DFT results

Calculations on rhombohedral Pt2V3Ta3 (space group R32, no. 155) with MACE-MPA-0 (machine-learned potential) yield a shear modulus (Hill average) of 101.0 GPa, a Young's modulus (Hill average) of 265.9 GPa, a highest zone-centre vibration of the computed cell of 228.3 cm⁻¹, an energy of mixing from V3Pt and Ta3Pt in the Pm-3n structure of -5.443 meV/atom, a Poisson's ratio (Hill average) of 0.316 and a longitudinal speed of sound in a polycrystal of 5.136 km/s.